[DFT-r2SCAN] Al₃Ni₂ (P3̄m1, no. 164), D5₁₃, tension along [101̄0] with the transverse and shear stresses relaxed to zero: d(Ni–Al) of the most stretched bond at tensile strain ε = 12.5% = 2.672 Å, d(Ni–Al) of the most stretched bond at tensile strain ε = 15% = 2.726 Å, d(Ni–Al) of the most stretched bond at tensile strain ε = 17.5% = 2.774 Å, d(Ni–Al) of the most stretched bond at tensile strain ε = 20% = 2.829 Å, d(Ni–Al) of the most stretched bond at tensile strain ε = 22.5% = 2.873 Å